Simulation summary

crystal, system, theory, remark, result
a bilayer of GaSe-type GaInTe2 (Te-Ga-In-Te from the bottom) on GaSe-type GaInTe2 (Te-In-Ga-Te from the bottom) in AbbA CbbC stacking, "sites lettered from the bottom, anions in capitals", DFT-LDA, not checked against measurements, calculated band-gap energy 0.7 eV
bare β-Mo2N(001), "ordered monolayer of the thiol C4H10S (R-SH → RS* + ½ H2, R = butyl)", r2SCAN+rVV10 on rev-vdW-DF2 geometries, "not checked against measurements; r2SCAN+rVV10's magnetism here may be an artefact; the uncoated surface has a lower, rebuilt form; a small difference, which magnifies errors", grafting energy per additional molecule between grafting densities of 3.69 and 5.54 nm⁻² (negative = favourable) -2.0 eV